* reaction Cu(dmap)2* + H* → Cu(dmap)* + Hdmap* on Cu(111), Hdmap: 1-dimethylamino-2-propanol, dmap: 1-dimethylamino-2-propoxide: rev-vdW-DF2 (remark: this method puts whole depositions too far uphill) reaction energy (each species adsorbed separately) -0.18 eV
* amorphous InGaO_x (In/Ga = 1/2), In atom (bonded to 5 O at 2.06 to 2.23 Å), defect-free quenched configuration #1: DFT (r2SCAN) (remark: such values missed their lab check, which had only other elements; a learned potential made the glass) quadrupole coupling C_Q of ¹¹⁵In 267 MHz, field-gradient asymmetry η 0.52
* a (100) superlattice of rutile TiO2 and GeO2, 3 and 1 cation planes in turn, stress-free, space group P2/m: r2SCAN+rVV10 (remark: not checked against measurements) effective coordination number of Ge 6, largest displacement of Ge from its ideal site 0.00 Å, largest displacement of O from its ideal site 0.07 Å
* reduced-density amorphous InGaZnO₄ (ρ = 5.53 g cm⁻³), Zn atom (neighbours O at 1.93, 1.99 and 2.04 Å; H at 1.76 Å; nearest metal Zn at 3.02 Å; 1.76 Å from the defect) at an O vacancy holding two H (charge +2; as one H on metal and a hydroxyl; the missing O was bonded to 1 In, 1 Ga and 1 Zn; nearest metals Zn at 1.9 Å, In at 2.1 Å, Ga at 2.7 Å, Zn at 3.4 Å and Zn at 3.4 Å): HSE06 ΔSCF on r2SCAN geometries (remark: not checked against measurements; a learned potential made the glass; without the cell's charged background, about 0.2 eV higher per unit of positive charge) core-level Zn 2p binding-energy shift (relative to its element's mean in the defect-free film) 0.63 eV
* scission by HF(aq) with CH3COOH(aq) of the Si–N bond in the SiF₃-N(SiH₃)₂ cluster model of SiN_x, 3 extra explicit H2O, [preassociated etchant] = 1 M, associative mechanism: ωB97M-V/SMD//B3LYP-D4 (remark: this method missed its lab check) Gibbs energy of the third intermediate relative to the separated reactants (adduct, 25 °C) -34.4 kJ/mol, Gibbs energy of the fourth intermediate relative to the separated reactants (adduct, 25 °C) -21.4 kJ/mol, Gibbs energy of the fifth transition state relative to the separated reactants (Si-N breaks, 25 °C) -11.6 kJ/mol, Gibbs energy of the product complex relative to the separated reactants (25 °C) -38.5 kJ/mol
* surface reaction Al(CH₃)ClF_ads → AlClF_ads + CH₃_ads at the Al/Rh-terminated (110) surface of RhAl: rev-vdW-DF2 (remark: this method puts whole depositions too far uphill) reaction energy (each species adsorbed separately) 0.08 eV
* clean (111) facet of Cu₂O, ordered monolayer of the alcohol C12H26O (R-OH → RO* + H*, R = dodecyl, H* on a surface anion), 1-molecule cell, 3.23 molecules/nm²: optB88-vdW on rev-vdW-DF2 geometries (remark: not checked against measurements; a non-stoichiometric surface may be more stable; protons moved, so the layer isn't quite the equation's product; includes a rearrangement of the surface) reaction energy per molecule (from the uncoated surface and the gas, negative if favourable) -2.52 eV
* the product complex of the gas-phase abstraction WCl6 + CH3 → WCl5 + CH3Cl, doublet: ωB97X-D3(BJ) W-Cl distance (bond that the reaction breaks) 2.67 Å, W-Cl Mayer bond order (bond that the reaction breaks) 0.37, C-Cl distance (bond that the reaction forms) 1.78 Å, C-Cl Mayer bond order (bond that the reaction forms) 0.91
* YAG (Y₃Al₅O₁₂) (space group Ia-3d, No. 230), carbon-for-oxygen substitution: DFT (r2SCAN) unpaired electrons (charge +4) 0.0, unpaired electrons (charge +3) 1, unpaired electrons (charge +2) 0.0, unpaired electrons (charge +1) 1, unpaired electrons (charge 0) 0.0, unpaired electrons (charge -1) 1
* a-Si₃N₄ with 4.3 NH₂/nm² and 4.3 NH/nm², reaction N-H* + Hf(NMe2)4 → N-Hf(NMe2)3* + HNMe2 (Hf(NMe2)4 = tetrakis(dimethylamido)hafnium) at a full inhibitor layer of 2,2,6,6-tetramethyl-3,5-heptanedione (enol) (bound by Hthd + NH2* → C11H19O2* + NH3; 1.7 per nm²), 1.16 nm² slab cell, gas phase at 10 Pa: transition-state theory on ωB97M-V//r2SCAN+rVV10 (remark: not checked against measurements; from a constrained structure, not a true saddle; its edge-sharing tetrahedra may be unusually reactive; one patch of a glass that a learned potential made; the final products' energy is unknown; the slab has a lower form; with estimated vibrations) log10 of the net rate per site in s⁻¹, ignoring competing reactions (150 °C) -68.7, log10 of the net rate per site in s⁻¹, ignoring competing reactions (250 °C) -56.8, log10 of the net rate per site in s⁻¹, ignoring competing reactions (350 °C) -48.8
* alpha-quartz SiO₂, pair made of a nitrogen-for-oxygen substitution and a copper interstitial defect, charge -1, spin 1/2, about C1 symmetry, nucleus: O with 2 Si at 1.59 to 1.65 Å, 3.7 Å from the atom with the most spin: r2SCAN on HSE06 geometries (remark: this charge is never the stable one) quadrupole coupling eQVzz/h of ¹⁷O -5.25 MHz, net spin on the atom (in its Voronoi cell) 0.009 electrons
* coherently strained Ta on Ir(100): DFT-PBEsol (remark: the same calculation in r2SCAN+rVV10 missed its lab check on wetting) energy per atom to add monolayer 1 from the unstrained bulk metal (negative if it wets) -0.41 eV, energy per atom to add monolayer 2 from the unstrained bulk metal -0.13 eV, energy per atom to add monolayer 3 from the unstrained bulk metal 0.23 eV, change in surface energy from the first monolayer, against the bulk metal -0.90 J/m², binding energy per atom of the first monolayer against free atoms (positive if bound) 9.34 eV, energy per atom to bury the first monolayer under the substrate's top layer -0.92 eV
* deprotonation of aqueous C₂HO₄⁻ to give C₂O₄²⁻ and H⁺, ligand, in any protonation state: oxalate: r2SCAN-D4/SMD//B3LYP-D4 with no outer waters and a literature proton hydration energy (remark: the same calculation in ωB97M-V/SMD missed its lab check; the method's mean absolute error on like measurements is 3.4 log units) pKa at 25 °C 9.3
* Al-terminated Al₃Ta(110) slab with N substituted at one Al site 1.1 Å below the surface, structural relaxation displaces nitrogen from the site: RPBE on rescaled rev-vdW-DF2 geometries (remark: the same calculation in rev-vdW-DF2 missed its lab check on pure metals; metastable, as a structure with a displaced host atom lies lower) substitution energy (N taken from gaseous NH3 minus 3/2 H2, Al returned to solid Al) 2.69 eV, segregation energy (from the like site 4.0 Å deep, negative if this site is favored) 0.51 eV
* diamond-cubic Ge (space group Fd-3m), Zr on Ge's site, in the growth that favours it most, with chemical potentials relative to the elements of -1.89 eV for Zr and 0 eV for Ge: r2SCAN with HSE06 band edges (remark: an unsure finite-size correction; not checked against measurements) formation energy with Fermi level at valence band top (charge 0) 3.33 eV, formation energy with Fermi level at valence band top (charge -2) 5.21 eV, formation energy with Fermi level at valence band top (charge -3) 6.41 eV, formation energy with Fermi level in mid gap 3.33 eV
* surface reaction SiClN(CH₃)₂(a) → SiN(CH₃)₂(a) + Cl(a) on the Si termination of hexagonal MoSi₂(10-11): r2SCAN+rVV10//rev-vdW-DF2 (remark: not checked against measurements) reaction energy (each species adsorbed separately) -0.34 eV